{"compound": "Ba7Pt(BO3)6", "space_group": "#148", "method": "DFT-HSE06", "electronic permittivity": 3.25, "refractive index": 1.80, "birefringence": 0.018, "reflectance below the gap": 0.082, "electronic polarisability [Å³ per formula unit]": 48.1}
{"compound": "Sr2Ti4O9F2", "space_group": "#12", "method": "DFT-r2SCAN", "static dielectric constant": 33.1}
{"compound": "DyAuGe", "space_group": "P63mc", "system": "holes", "method": "r2SCAN + SOC", "remark": "The undoped crystal's own electrons and holes change the coefficient by 10 μV/K or more up to 10²⁰ per cm³ at 300 K, up to 10²⁰ at 600 K and up to 10²⁰ at 900 K, and the second set's often at heavier doping and lower temperature too. Those values, of which some even have their sign reversed, hang on the overlap, and on giving electrons and holes the same relaxation time. r2SCAN can close a real gap. In the DFT code and without spin-orbit coupling, HSE06 gives these bands no gap", "Seebeck coefficient at 300 K (doping 1e+18 per cm³) [μV/K]": -33, "Seebeck coefficient at 300 K (doping 1e+19 per cm³) [μV/K]": -31, "Seebeck coefficient at 300 K (doping 1e+20 per cm³) [μV/K]": -13, "Seebeck coefficient at 300 K (doping 1e+21 per cm³) [μV/K]": 16}
{"compound": "Mg2ZnO3", "space_group": "Cc", "method": "DFT-HSE06", "electronic permittivity": 3.04, "refractive index": 1.74, "birefringence": 0.005, "reflectance below the gap": 0.074, "electronic polarisability [Å³ per formula unit]": 6.86}
{"compound": "Pd12Au3Sb", "space_group": "#123", "system": "Au 4f core level, reference: gold, in space group 225", "method": "DFT-r2SCAN", "binding energy from the Fermi level [eV]": 83.37, "binding energy shift [eV]": -0.63, "initial state part of the shift [eV]": -0.56, "screening part of the shift [eV]": -0.07}
{"compound": "Cu2Cr3SnS8", "space_group": "#166", "method": "DFT-r2SCAN", "nearest neighbours (Cu–S) [Å]": 2.28, "nearest neighbours (Cr–S) [Å]": 2.41, "nearest neighbours (Sn–S) [Å]": 2.54}
{"compound": "Mn2PS6", "space_group": "P-31m", "method": "r2SCAN+rVV10", "calculated band gap [eV]": 0.33}
{"compound": "ZnPt3O6", "space_group": "Cmmm", "system": "at 600 K", "method": "DFT-r2SCAN", "lattice thermal conductivity [W/(m K)]": 9.6, "isotopically pure lattice thermal conductivity [W/(m K)]": 9.6, "lattice thermal conductivity in 100 nm grains [W/(m K)]": 6.1, "lattice thermal diffusivity [mm²/s]": 2.8, "isochoric heat capacity [MJ/(m³ K)]": 3.38, "heat capacity weighted anharmonic linewidth percent of frequency": 2.5}